Task: estimate the r2SCAN meta-GGA result for the Mo/F/Mo sandwich with bcc (001) leads and an F coverage of 6.7 atoms/nm² (lower layer first, close-packed rows parallel) (remark: an idealized interface; a lower electronic state may exist).
Answer: net areal charge of the F from Bader (QTAIM) partitioning -5.1 e/nm²